Simulation summary

Q: What does HSE06 give for GaCu2La2 in Immm (remark: doubtful: it includes the strain energy of another functional's geometry)?
A: The ΔEf is -0.4 eV per atom.

Q: What does AM05 give for AlAg8 in I4/mmm (remark: doubtful: it includes the strain energy of another functional's geometry)?
A: The ΔEf is 0.0 eV per atom.

Q: What does HSE06 give for AuRhZr in I4mm (remark: doubtful: it includes the strain energy of another functional's geometry)?
A: The ΔEf is -0.8 eV per atom.

Task: estimate the SevenNet-l3i5 (machine-learned potential) result for Zn6Ag3Au2 in C2/m.
Answer: ΔEf -0.1 eV per atom

Q: What does PBEsol give for ZnBeTeSe in Pmc21?
A: The ΔEf is -0.5 eV per atom.

Task: estimate the SevenNet-l3i5 (machine-learned potential) result for InCdAg3Au4 in Cm.
Answer: ΔEf -0.1 eV per atom

Task: estimate the r2SCAN result for Rb3O4F in I4/mmm.
Answer: ΔEf -1.3 eV per atom

Q: What does PET-OMat-S (machine-learned potential) give for Fe3Co5 in P3m1?
A: The ΔEf is 0.0 eV per atom.

Task: estimate the LDA result for InGa4Sb5 in Imm2.
Answer: ΔEf -0.1 eV per atom

Q: What does HSE06 give for Zn3CdSe2Te2 in P3m1?
A: The ΔEf is -0.7 eV per atom.

Q: What does r²SCAN+SOC give for Ga4InP4As in Cm (remark: doubtful: it includes the strain energy of another functional's geometry)?
A: The ΔEf is -0.5 eV per atom.

Q: What does MACE-MPA-0 (machine-learned potential) give for PtPd3Se8 in R-3?
A: The ΔEf is -0.3 eV per atom.